| Crystal | Symmetry | System | Method | Result |
|---|---|---|---|---|
| MgSiO3 | Pbca | N on O's site | the study of a defect (r2SCAN, against HSE06's band edges) | E_form (mid-gap Fermi level, growth conditions favoring the defect) 1.70 eV |
| ZrSn₂O₆ | P3̄1m | Fe interstitial (Feᵢ) | the study of a defect (r2SCAN, against HSE06's band edges) | E_form (mid-gap Fermi level, growth conditions favoring the defect) -0.07 eV; formation energy of the interstitial with the Fermi level at midgap, referenced to the pure element -0.16 eV |